DFT results

monoclinic C14H10N2 (space group No. 14)
functional: r²SCAN+D3(BJ)
lowest zone-centre optic mode frequency (negative when imaginary): 53.41 1/cm

orthorhombic Rb4F3Br (space group No. 47)
functional: HSE06
computed VBM–CBM gap: 5.7 eV

monoclinic ordered Pd4Te0.5Se0.5 (space group No. 5), -1% biaxial strain in the (001) plane
functional: HSE06
computed VBM–CBM gap: 0.0 eV

Ti2CrRuN4 (space group P-6m2)
functional: r²SCAN-L
ΔEf: -0.7 eV atom⁻¹

trigonal Mo3CrAl2C2 (molybdenum chromium aluminum carbide) (space group No. 156), +4.5% shear strain between [1-100] and [11-20]
functional: PBEsol
near-Fermi-level density of states (DOS, window half-width ≈ 0.2 eV): 0.671 states/eV per atom
strain energy per atom: 10.48 meV atom⁻¹
shear stress τ: 5.775 GPa

tetragonal ZnAl2HfN4 (zinc aluminum hafnium nitride) (space group No. 121)
functional: optPBE-vdW
bulk elastic modulus: 167 GPa

tetragonal Ba3Al2O6 (barium aluminum oxide) (space group No. 139)
functional: HSE06
computed VBM–CBM gap: 3.1 eV

tetragonal CH4N2Te (space group No. 129)
functional: r²SCAN+D3(BJ)
volume: 13 A^3/atom